DFT results

Cu2GaScO4 in P-3m1 was studied in LDA (remark: doubtful: it includes the strain energy of another functional's geometry), where its E_form equals -2.06 eV/atom. Experimentally, HfO2 (phase not stated) at ambient pressure has a band gap of 5.65 eV (indirect). hexagonal HfO2 in P6422, No. 181 (at 1 GPa) was studied in HSE06@PBE (remark: doubtful: the cell's symmetry or starting geometry may have kept it from a lower structure), where its theoretical electronic band gap equals 6.00 eV.